Computed values

| Compound | Space group | System | Theory | Remark | Result |
|---|---|---|---|---|---|
| amorphous-phase In₂O₃ | - | O atom (bonded to 4 In; 3.81 Å from the defect) at interstitial H (charge -1; as H on metal; nearest metals In at 1.8 Å, In at 2.0 Å, In at 2.2 Å, In at 3.0 Å and In at 3.4 Å) | r²SCAN | not checked against measurements; a learned potential made the glass; usually not the lowest form at this charge; includes a lasting rearrangement of the glass; without the cell's charged background, about 0.2 eV higher per unit of positive charge; with the core hole its sign may differ | ΔEB(O 1s, initial state) with respect to the pristine-film O average 0.29 eV; O 1s binding energy shift without final-state effects, relative to the same atom in the absence of the defect -0.23 eV |
| gaseous AlMeF2 | - | name: difluoro(methyl)aluminium | binary-encounter-Bethe (BEB) theory on Hartree-Fock orbitals with an ωB97M-V threshold | not checked against measurements | electron-impact ionization rate constant (Maxwellian EEDF, Te = 2 eV) 4.6e-17 m³/s; electron-impact ionization rate constant (Maxwellian EEDF, Te = 3 eV) 5.6e-16 m³/s; electron-impact ionization rate constant (Maxwellian EEDF, Te = 5 eV) 5.2e-15 m³/s; electron-impact ionization rate constant (Maxwellian EEDF, Te = 10 eV) 3.6e-14 m³/s |
| wurtzite GaN containing 25 at.% indium relative to total cations | - | stress-free, one quasi-random Ga36In12N48 cell, uniform polarization reversal through the layered hexagonal structure | r²SCAN+rVV10 | - | mean anion shift relative to the cation sublattice 1.297 Å; average dynamical charge per anion along the switching path -2.97 e |
| InGaZnO4 | P2/m | Re on Ga's site, with its cations ordered, net spin 2 μB at charge +2 and 3 μB at charge +1 | DD-r²SCAN | such values missed their lab check | lattice relaxation energy in charge state +2, starting from the relaxed structure of charge state +1 1.52 eV; Huang–Rhys factor in charge state +2, starting from the geometry of charge state +1 49; effective phonon energy ħΩ in charge state +2, along the +2/+1 configuration coordinate 28 meV; effective phonon energy ħΩ in charge state +1, along the +2/+1 configuration coordinate 28 meV; photoluminescence linewidth at 0 K for recombination of a valence-band hole with the defect in charge state +1 0.53 eV |